1. ZnAuYb (#194): DFT (PBE) total magnetic moment per atom 0.00 μ_B/atom
2. B1 barium monosulfide: r2SCANh total magnetic moment per atom 0.00 μ_B/atom
3. Fe4Ba4O9F2 (#3): r2SCAN meta-GGA total magnetic moment per atom 0.00 μ_B/atom
4. indium(II) bromide (#88): r2SCAN+rVV10 total magnetic moment per atom 0.00 μ_B/atom